First-principles data

formula & space group & theory & compression modulus [GPa] \\
\hline
S1 Sb1 Sc2 & R$\bar{3}$m & r2SCAN & 84 \\
Li1 Ni4 O5 & I4/m & r2SCAN & 187 \\